Computed values

Within r2SCAN+rVV10, the reaction H(surface) + 1/2 I2(g) → I(surface) + 1/2 H2(g) on partially I-substituted Si(111):H (one H per top Si atom, 5.2 H nm⁻² exchanged for I) (1.15 nm² slab cell) (remark: this method missed its lab check on metals) is found to have a coverage-averaged reaction energy, 0 → this coverage of -0.90 eV.